First-principles data

PET-MAD-S 1.6 (machine-learned potential) gives trigonal In4ScAlN6 (indium scandium aluminum nitride) (space group P3m1, no. 156) (remark: without LO-TO splitting) a highest optical phonon frequency at Γ of 760 1/cm.